DFT results

| Crystal | Symmetry | Case | Functional | Remark | Formation energy [eV/atom] |
|---|---|---|---|---|---|
| NbWS4 | Cm | sheet, 1 layer | DFT (PBEsol) | doubtful: it includes the strain energy of another functional's geometry | -1.01 |
| ordered Zn₀.₅Cd₀.₅SnAsP | P1 | - | DFT (PBEsol) | - | -0.12 |
| RuPd4AlI2 | I4/mmm | - | DFT (PBE) | doubtful: it includes the strain energy of another functional's geometry | -0.30 |
| WReSe₄ | Cm | sheet, 1 layer | PBE+rVV10L | doubtful: it includes the strain energy of another functional's geometry | -0.26 |